ScGeBiTe₄ (space group R3m); MGGAC; m_e* 0.67 mₑ
Y₆In₂O (space group Fm-3m), Si substitutional on In, 1 in 8; HSE; average DOS within approximately ±0.4 eV of the Fermi level 0.776 states/eV per atom
Rb2LiCrBr6 (space group P-3m1), K substituting for Rb, 1 in 6; r²SCAN; calculated widest band gap in the vicinity of the Fermi level 2.144 eV; calculated E_gap (HOMO-LUMO) 2.144 eV
Ra₂TlTaO₆ (space group Fm-3m); GGA-PBEsol; B_0 138 GPa
GaAl2N2P (space group P3m1); PET-OMAD-S (machine-learned potential); C44 59.82 GPa; ν_H 0.292; Vickers hardness H_V from an empirical formula 9.605 GPa; v_L (polycrystal) 7.630 km s⁻¹; transverse elastic wave velocity in the polycrystal 4.136 km s⁻¹; Debye temperature from elastic constants 575.7 K
TiNb₅Rh₄Cu₄Al₂ (space group Fmm2); PET-OMAD-S (machine-learned potential); modulus of rigidity (Hill average) 46.66 GPa; Hill-averaged Young's modulus 128.4 GPa; Γ-point frequency of the computational cell's topmost phonon branch 312.0 1/cm; formation energy referenced to the Pmm2 phases of Ti₃Rh₂Cu₂Al and Nb₃Rh₂Cu₂Al -4.877 meV/atom; ν_H 0.376; v_L (polycrystal) 5.193 km s⁻¹
Co2Ga2Sn (space group P-3m1), neutral Ga-on-Co antisite, 30-atom cell; GGA-PBEsol; average displacement of first-nearest-neighbor atoms away from the defect site 0.064 Å; maximum displacement of a host atom from its unrelaxed position 0.226 Å
K₂NaNbO₄ (100) (space group I-4), 5.7 Å film; r²SCAN; conduction band minimum below the vacuum level 0.53 eV